Simulation summary

Q: What does WC give for AlCuNiTa (F-43m)?
A: The bulk modulus B0 is 195 GPa.